DFT results

According to hybrid DFT (HSE06), a neutral Bi vacancy (site 1 of 3) in La2RhBi4 (P-4m2) (28-atom cell) has a density of states within about 0.4 eV of the Fermi level of 0.500 states/eV per atom. At the DFT (r2SCAN) level, O substituting for As in B8 AlAs (sublattice concentration 1/18) shows a density of states within about 0.4 eV of the Fermi level of 0.125 states/eV per atom. According to DFT (LDA), MgYZn (P31m) has a density of states within about 0.4 eV of the Fermi level of 0.754 states/eV per atom. According to DFT (r2SCAN), Sr2ZnReO6 (I4/m) has a density of states within about 0.4 eV of the Fermi level of 0.302 states/eV per atom, a spin polarisation near the Fermi level of 91.93 % and a largest spin moment on one atom of 0.802 μB. According to SG4, N substituting for C (site 3 of 5) in monoclinic Si6C5Ge (Pm) (sublattice concentration 1/10) has a density of states within about 0.4 eV of the Fermi level of 0.123 states/eV per atom. According to hybrid DFT (HSE06), La substituting for Sc in ScCu2O4 (C2/c) (1 in 4) has a density of states within about 0.4 eV of the Fermi level of 0.000 states/eV per atom, a net spin moment of the cell of 4 μB and a largest spin moment on one atom of 0.706 μB. At the r2SCAN+SOC level, P substituting for Ge (site 1 of 5) in triclinic SnSi6C2Ge5 (P1) (sublattice concentration 1/10) shows a density of states within about 0.4 eV of the Fermi level of 0.135 states/eV per atom. At the DFT (r2SCAN) level, Cr substituting for W in tetragonal W4Mo5 (I4/mmm) (sublattice concentration 1/12) shows a density of states within about 0.4 eV of the Fermi level of 0.561 states/eV per atom. According to DFT (r2SCAN), Y substituting for Sr in tetragonal SrMg6Al2 (P4/mmm) (sublattice concentration 1/4) has a density of states within about 0.4 eV of the Fermi level of 0.381 states/eV per atom. At the hybrid DFT (HSE06) level, tetragonal CaCo4Sn6 (I-42m) shows a density of states within about 0.4 eV of the Fermi level of 0.294 states/eV per atom. According to DFT (r2SCAN), Ti4RuAlN2 (P-6m2) has a density of states within about 0.4 eV of the Fermi level of 0.522 states/eV per atom. At the DFT (r2SCAN) level, a neutral Ni vacancy in tetragonal Ti2Ni2Ga (P4/mbm) (30-atom supercell) shows a density of states within about 0.4 eV of the Fermi level of 0.648 states/eV per atom. At the DFT-PBEsol level, Sb substituting for Ge in Hf5Ge3 (P63/mcm) (1 in 12) shows a density of states within about 0.4 eV of the Fermi level of 0.524 states/eV per atom. According to hybrid DFT (HSE06), an ultrathin sheet of NbW2S5Te has a density of states within about 0.4 eV of the Fermi level of 0.254 states/eV per atom. At the AM05 level, a neutral Ag vacancy (16-fold site) in cubic CaAg5 (F-43m) (24-atom supercell) (remark: doubtful: a label or description may not fit the structure that was computed) shows a density of states within about 0.4 eV of the Fermi level of 0.362 states/eV per atom. At the DFT-PBEsol level, Sb substituting for Sn in Cu3Sn2Bi (P63/mmc) (1 in 12) shows a density of states within about 0.4 eV of the Fermi level of 0.396 states/eV per atom. According to DFT-PBEsol, a neutral Ga vacancy in MnRh3Ga2 (P-3m1) (36-atom cell) has a density of states within about 0.4 eV of the Fermi level of 0.499 states/eV per atom, a spin polarisation near the Fermi level of 44.08 %, a net spin moment of the cell of 24.94 μB and a largest spin moment on one atom of 3.549 μB. At the r2SCAN-L level, a neutral Pt antisite on the Rh site in tetragonal Mo2RhPt (P4/mmm) (32-atom supercell) shows a density of states within about 0.4 eV of the Fermi level of 0.772 states/eV per atom. At the DFT-PBEsol level, tetragonal SrNi4Ga2 (I4/mcm) shows a density of states within about 0.4 eV of the Fermi level of 0.803 states/eV per atom, a shear modulus (Hill average) of 33.66 GPa, a Young's modulus (Hill average) of 92.40 GPa, an elastic constant C11 of 187.1 GPa, an elastic constant C12 of 72.71 GPa and an elastic constant C13 of 86.51 GPa. At the DFT-PBEsol level, Zn substituting for Mo in WC-type MoN (Zn doping level: 5.56%) shows a density of states within about 0.4 eV of the Fermi level of 0.497 states/eV per atom. At the HSEsol level, a neutral S vacancy (site 6 of 8) in trigonal W2TiMoS8 (P3m1) (48-atom supercell) shows a density of states within about 0.4 eV of the Fermi level of 0.098 states/eV per atom. At the DFT (r2SCAN) level, a neutral Mg antisite on the Nb site in tetragonal MgNbZn2 (P4/mmm) (32-atom supercell) shows a density of states within about 0.4 eV of the Fermi level of 0.315 states/eV per atom. According to DFT-PBEsol, Co substituting for Ni in triclinic Ti5Ni4P4 (P-1) (sublattice concentration 1/8) (remark: doubtful: it relaxed to a cell whose proportions differ from the given one's by over 8%) has a density of states within about 0.4 eV of the Fermi level of 0.697 states/eV per atom. According to hybrid DFT (HSE06), a neutral Y vacancy (site 2 of 2) in rhombohedral Y2TeSe (R3m) (28-atom supercell) has a density of states within about 0.4 eV of the Fermi level of 0.283 states/eV per atom. At the DFT (r2SCAN) level, Hf substituting for Ti in rhombohedral TiVMo2O6 (R3) (sublattice concentration 1/4) (remark: doubtful: the cells may differ in a second way, such as a distortion that only some of them made, so their differences needn't come from the stated change) shows a density of states within about 0.4 eV of the Fermi level of 0.152 states/eV per atom and a spin polarisation near the Fermi level of 13.57 %. At the GAM level, a neutral Se vacancy (3-fold site) in rhombohedral Sn2Se3 (R-3m) (35-atom supercell) shows a density of states within about 0.4 eV of the Fermi level of 0.370 states/eV per atom. At the r2SCAN+SOC level, a neutral H interstitial defect in tetragonal Ba5Sr4 (I4/mmm) (27-atom supercell) shows a density of states within about 0.4 eV of the Fermi level of 1.363 states/eV per atom. According to SOGGA, W substituting for Nb (15-fold site) in rhombohedral Nb6Zn7 (R-3m) (sublattice concentration 1/24) has a density of states within about 0.4 eV of the Fermi level of 0.658 states/eV per atom. According to DFT (LDA), tetragonal Ag5Cu4 (I4mm) has a density of states within about 0.4 eV of the Fermi level of 0.284 states/eV per atom. According to r2SCAN+SOC, trigonal In3N2P (P3m1) has a density of states within about 0.4 eV of the Fermi level of 0.065 states/eV per atom. At the r2SCAN+D3(BJ)-ATM level, a neutral Sr vacancy in trigonal SrAu2AgZn2 (P-3m1) (36-atom supercell) (remark: doubtful) shows a density of states within about 0.4 eV of the Fermi level of 0.362 states/eV per atom. At the DFT (r2SCAN) level, hexagonal Y2RhGa3 (P63/mmc) shows a density of states within about 0.4 eV of the Fermi level of 0.569 states/eV per atom.